| Crystal | Symmetry | Functional | Remark | Result |
|---|---|---|---|---|
| cubic LiBr (100)/cubic ZnSe2 (100) junction | - | r2SCAN+rVV10 | - | work of separation 0.208 J/m²; shortest distance across 3.00 Å; interface dipole 0.0839 eV |
| ordered LiTa0.25Nb0.75O3 | R3 | DFT (r2SCAN) | - | volume 10.6 Å³ per atom |
| orthorhombic SrZnO2 (100)/monoclinic LuNbO4 (010) | - | r2SCAN+rVV10 with HSE06 band edges | - | valence offset (film less substrate) 1.28 eV; conduction offset (film less substrate) -0.0692 eV |
| cubic GaP (110)/tetragonal AgGaS2 (110) junction | - | r2SCAN+rVV10 | - | work of separation 0.810 J/m²; shortest distance across 2.19 Å; interface dipole -0.182 eV |
| Al2O3/PtZr interface | - | DFT (r2SCAN) | a learned potential made the glass | work function of the parted electrode 3.36 eV; unrelaxed work of separation 2.88 J/m² |
| Fm-3m NaF(100) on P21/m Zn3Mo2O9(10-2) | - | r2SCAN+rVV10 | - | work of separation 0.360 J/m²; shortest distance across 1.97 Å; interface dipole -0.883 eV |
| hexagonal BeO (11-20)/rhombohedral TiNb3O6 (11-20) | - | r2SCAN+rVV10 with HSE06 band edges | - | valence offset (film less substrate) -2.70 eV; conduction offset (film less substrate) 5.54 eV |
| Fm-3m LaS(100) on Pa-3 PtP2(100) | - | r2SCAN+rVV10 with HSE06 band edges | this method failed a lab check: a barrier's change between two metals on one substrate | electron barrier 1.32 eV; hole barrier 0.440 eV |
| hexagonal SrPd5 (10-10)/tetragonal BaTiO3 (110) junction | - | r2SCAN+rVV10 | - | shortest distance across 2.15 Å; interface dipole -0.532 eV |
| cubic Cu (111)/trigonal CaSb2O6 (11-20) junction | - | r2SCAN+rVV10 | - | shortest distance across 1.89 Å; interface dipole -0.915 eV |
| orthorhombic GeSe (100)/cubic TmN (100) | - | r2SCAN+rVV10 with HSE06 band edges | 4f levels left out | valence offset (film less substrate) 0.298 eV; conduction offset (film less substrate) 0.695 eV |
| P63/mmc Mg(10-10) on Pmn21 Cu3PSe4(110) | - | r2SCAN+rVV10 | this method failed a lab check: work of separation | work of separation 1.34 J/m² |
| tetragonal Mo3B2 (110)/orthorhombic Si2N2O (010) junction | - | r2SCAN+rVV10 | this method failed a lab check: work of separation | work of separation 3.07 J/m² |
| film of Yb3Ge5 on Ge (111) | - | r2SCAN with HSE06 band edges | - | electron barrier 0.283 eV; hole barrier 0.369 eV |
| cubic TbN (100)/tetragonal BaTiO3 (100) junction | - | r2SCAN+rVV10 | - | work of separation 1.66 J/m²; shortest distance across 1.96 Å; interface dipole -1.71 eV |
| Cmcm YSi(111) on Fddd Ag2SO4(011) | - | r2SCAN+rVV10 | - | shortest distance across 2.29 Å; interface dipole -0.664 eV |